low-density a-InGaZnO4 (ρ = 4.75 g/cm³), O atom (bonded to 1 In, 1 Ga and 1 Zn; 2.79 Å from the defect) at an O vacancy holding two H (charge +2; as one H on metal and a hydroxyl; the missing O was bonded to 2 In, 1 Ga and 1 Zn; nearest metals Ga at 1.9 Å, In at 2.2 Å, In at 2.6 Å, Zn at 2.6 Å and Zn at 3.5 Å) | LAK on r2SCAN geometries (remark: such values missed their lab check; a learned potential made the glass) | ¹⁷O quadrupolar coupling constant C_Q 5.14 MHz
amorphous In-Ga-Zn oxide (In:Ga:Zn = 2:1:2), O atom (bonded to 2 In and 1 Ga; 3.17 Å from the defect) at an O vacancy (charge +2; the missing O was bonded to 1 In and 3 Zn; nearest metals Zn at 1.8 Å, Zn at 2.7 Å, In at 3.1 Å, Zn at 3.5 Å and Ga at 3.6 Å) | HSE06 on r2SCAN geometries (remark: such values missed their lab check; a learned potential made the glass; includes a lasting rearrangement of the glass) | ¹⁷O quadrupolar coupling constant C_Q 4.40 MHz
amorphous In-Ga-Zn-O (In:Ga:Zn = 5:1:3), O atom (bonded to 2 In and 2 Zn; 3.69 Å from the defect) at an O vacancy (charge +2; the missing O was bonded to 2 In and 1 Zn; nearest metals Zn at 2.0 Å, In at 2.4 Å, In at 2.5 Å, In at 3.4 Å and In at 3.5 Å) | LAK on r2SCAN geometries (remark: such values missed their lab check; a learned potential made the glass) | ¹⁷O quadrupolar coupling constant C_Q -3.62 MHz
amorphous In-Ga-Zn-O (In:Ga:Zn = 3:2:1), O atom (bonded to 3 In and 1 Zn; 3.95 Å from the defect) at an O vacancy holding one H (charge +1; as H on metal; the missing O was bonded to 3 In and 1 Ga; nearest metals Ga at 2.1 Å, In at 2.2 Å, In at 2.3 Å, In at 2.6 Å and Zn at 3.6 Å) | r2SCAN (remark: such values missed their lab check; a learned potential made the glass) | ¹⁷O quadrupolar coupling constant C_Q 3.43 MHz | EFG asymmetry parameter η 0.28
non-crystalline Ga2O3, O atom (bonded to 3 Ga at 1.90 to 2.13 Å), defect-free, quenched sample 4 | r2SCAN with semicore states (remark: such values missed their lab check; a learned potential made the glass) | ¹⁷O quadrupolar coupling constant C_Q 5.25 MHz
a-Ga-Zn-O (cation ratio Ga:Zn = 5:1), O atom (neighbours Ga at 1.86 Å (which has 4 O), Ga at 1.87 Å (4 O), Zn at 1.97 Å (4 O); 2.23 Å from the defect) at an O vacancy (charge +2; the missing O was bonded to 2 Ga and 1 Zn; nearest metals Ga at 2.0 Å, Zn at 2.4 Å, Ga at 2.9 Å, Ga at 3.0 Å and Ga at 3.1 Å) | r2SCAN (remark: such values missed their lab check; a learned potential made the glass; includes a lasting rearrangement of the glass) | ¹⁷O quadrupolar coupling constant C_Q 6.03 MHz | EFG asymmetry parameter η 0.19
amorphous In-Ga-Zn oxide (In:Ga:Zn = 3:1:1), O atom (bonded to 3 In and 1 Zn; 3.53 Å from the defect) at an O vacancy (charge 0; the missing O was bonded to 3 In and 1 Ga; nearest metals In at 2.1 Å, In at 2.1 Å, Ga at 2.2 Å, In at 2.4 Å and In at 2.6 Å) | HSE06 on r2SCAN geometries (remark: such values missed their lab check; a learned potential made the glass; it may ionize in a larger cell) | ¹⁷O quadrupolar coupling constant C_Q 2.65 MHz
amorphous In-Ga oxide (In:Ga = 3:1), O atom (bonded to 2 In and 2 Ga; to 1 In and 2 Ga without the defect; 2.84 Å from the defect) at an O vacancy (charge 0; the missing O was bonded to 3 In and 1 Ga; nearest metals Ga at 1.5 Å, In at 1.8 Å, In at 2.4 Å, In at 3.3 Å and Ga at 3.3 Å) | HSE06 on r2SCAN geometries (remark: such values missed their lab check; a learned potential made the glass) | ¹⁷O quadrupolar coupling constant C_Q 3.67 MHz